DFT results

Crystal  Space group  System  Method  Remark  Result
trigonal PtCoNiSi6  P3m1  at 4.5 GPa  r2SCAN  -  density of states within about 0.2 eV of the Fermi level 0.145 states/eV per atom
tetragonal Al2O2Te  I4/mmm  -  vdW-DF-cx  doubtful: it includes the strain energy of another functional's geometry  formation energy -1.84 eV/atom